Computed values

crystal	space group	theory	average DOS within approximately ±0.4 eV of the Fermi level [states/eV per atom]	mixing enthalpy with respect to Pm-3 V<sub>6</sub>IrAu and Pm-3 Nb<sub>6</sub>IrAu [meV per atom]
rhombohedral AuIrV<sub>3</sub>Nb<sub>3</sub>	#146	r²SCAN+SOC	1.000	42.74